Pt-Co-Al compound PtCo3Al4 (P4/mmm)
functional: r²SCAN
calculated VBM–CBM gap: 0.0 eV

Ge5STe4 (R-3m)
functional: SevenNet-l3i5 (machine-learned potential)
enthalpy of formation: -0.1 eV/atom

Se7O6F30 (R-3)
functional: rVV10
electron effective mass: 1.66 mₑ

tantalum selenide Ta2Se (P4/nmm), -3% (001) biaxial strain, out-of-plane dimension fixed
functional: r²SCAN+D3(BJ)
avg. NN distance rNN: 2.672 Å
d_min(Se–first shell): 2.615 Å
distance from selenium to the furthest atom in its first coordination sphere: 2.888 Å

scandium gallium aluminum oxide ScGaAl2O6 (P-3m1)
functional: PBE0
calculated VBM–CBM gap: 5.9 eV

C2H4N2Te2 (P21/c)
functional: LDA
electron effective mass: 1.05 mₑ

ordered Mg0.5Zn0.5O (I41/amd)
functional: r²SCAN
mass per unit volume: 5.309 g/cm3
avg. NN distance rNN: 2.096 Å
unit cell dimension a: 4.228 Å
c-axis length: 8.517 Å
mean distance between the magnesium site and the 6 closest atoms: 2.106 Å

BeAg2SnS4 (I-42m)
functional: PBEsol
mean atomic volume: 20 A^3/atom

Pt4Co4Si3Ge (Pm)
functional: r²SCAN
mean atomic volume: 13 A^3/atom

Ni-Ga-In compound Ni6Ga2In (C2/m), same cell size and shape as Ni6Ga2Al
functional: r²SCAN+rVV10
DOS near EF (about ±0.2 eV): 0.727 states/eV per atom

BiCd2SbO6 (R-3)
functional: WC
remark: doubtful
electron effective mass: 0.77 mₑ

CdSnO3 (R-3), at 10 GPa
functional: HSE06
calculated Eg^dir: 3.201 eV
observed: CdSnO3 (ilmenite, R-3) at ambient pressure: band gap = 3.07 eV

Ni3Au3Sn2 (Pm)
functional: rSCAN
calculated VBM–CBM gap: 0.0 eV

Ni3CoSiGe (P3m1)
functional: MACE-MPA-0 (machine-learned potential)
VRH shear modulus G: 44.84 GPa
aggregate Young's modulus Y (VRH): 124.6 GPa
elastic constant C11: 287.6 GPa
elastic constant C12: 207.3 GPa
elastic constant C13: 101.5 GPa
elastic constant C33: 305.2 GPa

hexagonal dichromium nitride
functional: HSE06
bulk modulus K: 332 GPa
observed: bulk modulus = 275 GPa

potassium gold hydride KAuH3 (I4/mmm)
functional: RPA@r²SCAN
enthalpy of formation: -0.1 eV/atom